Calculated properties

## bare (0001) surface of α-Al2O3, ordered monolayer of the carboxylic acid C12H24O2 (R-COOH → RCOO* + H*, R = undecyl, H* on a surface anion), 2.56 molecules per nm², 1 per cell
rev-vdW-DF2 results
remark: this kind of calculation missed its lab check; such changes were mostly too negative
vacuum level shift ΔE_vac on coating, excluding band bending: -0.44 eV